Formula, Symmetry, Functional, Calculated band gap [eV]
Y3SiTe2, Immm, r²SCAN+rVV10, 0.00
Sr7HfN6, Pbcn, r²SCAN, 1.57